Simulation summary

formula & symmetry & method & remark & formation energy per atom [eV/atom] \\
\hline
TiPt$_{2}$NiSi$_{4}$ & Pm, monoclinic & DFT (r2SCAN) & doubtful: it includes the strain energy of another functional's geometry & -0.54 \\